Within HSE06, an O interstitial in o-hafnium oxide (Pca2$_1$) (charge +1, spin 1/2, about C1 symmetry, nucleus: O with 1 O at 1.32 Å and 2 Hf at 2.14 to 2.19 Å, part of the defect and with the most spin) (remark: this charge is never the stable one; the electron may be partly the host's own; the sign means little, as η is near 1) is found to have a C$_Q$(¹⁷O) of -12.9 MHz and a nuclear quadrupole coupling asymmetry η of 0.98.
C on O's site next to Ga on Si's site in alpha-quartz SiO2 (P3221) (charge -1, spin 1, about C1 symmetry, nucleus: O with 2 Si at 1.61 to 1.62 Å, 3.1 Å from the atom with the most spin) was studied in r2SCAN on HSE06 geometries, where its C$_Q$(¹⁷O) equals -5.32 MHz and its spin density integrated over the atom's Voronoi cell equals 0.021 electrons.